DFT results

compound, symmetry, method, remark, result, observed
rhombohedral Ti4V(PO4)6, "R-3, #148", HSE, -, sizes of the largest moments within atomic spheres (V) 2.32 μB, -
tetragonal Rb2NbBr5Cl, "I4mm, #107", HSE, -, sizes of the largest moments within atomic spheres (Nb) 0.63 μB, -
V4O3F9, P1, HSE, -, sizes of the largest moments within atomic spheres (V) 1.44 μB; sizes of the largest moments within atomic spheres (O) 0.17 μB, -
monoclinic K2VI4Br2, "C2/m, #12", HSE, -, sizes of the largest moments within atomic spheres (V) 1.09 μB, -
spinel cadmium iron oxide, "Fd-3m, #227", HSE, -, sizes of the largest moments within atomic spheres (Fe) 4.07 μB, -
15R-barium manganese trioxide, "R-3m, #166", HSE, -, sizes of the largest moments within atomic spheres (Mn) 2.62 μB, "BaMnO3 (hexagonal, P63/mmc): ordered moment 3 μB (for Mn, 1.8 K)"
Sr2N2I, C2/c, HSE, -, sizes of the largest moments within atomic spheres (N) 0.14 μB, -
orthorhombic Nd3FeO6, "Cmc2_1, #36", HSE, 4f moments left out, sizes of the largest moments within atomic spheres (Fe) 3.78 μB; sizes of the largest moments within atomic spheres (O) 0.18 μB, -
triclinic K2U3WO12, "P-1, #2", HSE, -, sizes of the largest moments within atomic spheres (U) 0.89 μB, -
monoclinic Na3Mn2PuO6, "C2/m, #12", HSE, -, sizes of the largest moments within atomic spheres (Mn) 4.25 μB; sizes of the largest moments within atomic spheres (Pu) 2.90 μB; sizes of the largest moments within atomic spheres (O) 0.12 μB, -
rhombohedral RbCeBe2Cl8, "R-3, #148", HSE, -, sizes of the largest moments within atomic spheres (Ce) 0.98 μB, -
triclinic BaAuF6, "P-1, #2", HSE, -, sizes of the largest moments within atomic spheres (Au) 0.41 μB; sizes of the largest moments within atomic spheres (F) 0.21 μB, -